Computed values

| Formula | System | Theory | Remark | Harmonic vibrational wavenumber ν̃ [1/cm] |
|---|---|---|---|---|
| OH-terminated α-cristobalite SiO₂(101) with 4.9 single Si-OH groups per nm² | loss peak (mostly the O-H stretch of weakly hydrogen-bonded OH bonded to Si) in the infrared difference spectrum (after less before, reacting groups only, field normal to the surface, 20 cm-1 line width) of the step O-Ru(C5H5)(CO)2* + H2O → O-Ru(OH)(CO)2* + CpH (earlier: RuCpEt(CO)2 binds at O-H and loses Et as C2H6), supercell cross-section 1.6 nm² | r2SCAN+rVV10 | such values missed their lab check in r2SCAN+rVV10; the product may have lower forms | 3826 |